r2SCAN meta-GGA gives tetragonal CaBa5 in P4/mmm a saturation magnetisation μ_0M_s of 0.009 T and an electron spin polarisation at ε_F of 16 %.
r2SCAN+rVV10 gives orthorhombic SnAg2Te2Se in Cmc2_1 a single-crystal elastic constant C44 of 8.5 GPa, a single-crystal elastic constant C55 of 11.1 GPa and a single-crystal elastic constant C66 of 10.9 GPa.
r2SCAN+rVV10 predicts that monoclinic La6P3Se2S in C2/m has a bare Drude plasma energy of 4.01 eV, a minimum unscreened plasma energy over polarizations of 3.82 eV, a position of the lowest plasmon resonance of 1.55 eV, a spectral width of the transmission window above the plasmon of 0.58 eV, a solar absorptivity of the opaque material of 57 % and a light transmittance τ_v of a 10 nm layer of 74 %.
r2SCAN meta-GGA gives hexagonal NiCrAs in P-62m a bare Drude plasma energy of 2.18 eV, a position of the lowest plasmon resonance of 20.83 eV, a solar absorptivity of the opaque material of 50 %, a light transmittance τ_v of a 10 nm layer of 28 %, a width of the photon-energy range with hyperbolic dispersion of 0.00 eV and an average imaginary part of the interband relative permittivity (800–2500 nm) of 27.
r2SCAN+rVV10 gives triclinic C20H26CuN4O8 in P-1 a total magnetic moment per atom of 0.00 μB/atom.
r2SCAN meta-GGA predicts that cubic AuCu4Th in F-43m has a L* value of 83, a CIELAB a* of -5, a CIELAB yellow-blue coordinate b* of 5 and a chroma in the CIE L*a*b* colour space of 7.
r2SCAN meta-GGA gives wolframite-type InVO4 in P2/c a V_zz(In) of -7.44 ×10²¹ V/m², an EFG asymmetry parameter η at the In site of 0.82, an unsigned quadrupole coupling constant (QCC) of In of 139 MHz, a highest ν_NQR(In) of 21.8 MHz, a V_zz(V) of -3.64 ×10²¹ V/m² and an EFG asymmetry parameter η at the V site of 0.59.
r2SCAN meta-GGA gives monoclinic ScNbP2O12S in Cc a c-axis electron effective mass of 2.6 mₑ and an electron effective mass m_e* along the b direction of 4.1 mₑ.